formula  space group  system  method  E_strained − E_unstrained [meV/atom]  stress along the uniaxial loading direction (positive for tension) [GPa]
Pt₂SeS  Fmmm, no. 69  uniaxially strained by -2.25% along [100]  r²SCAN  4.572  -3.219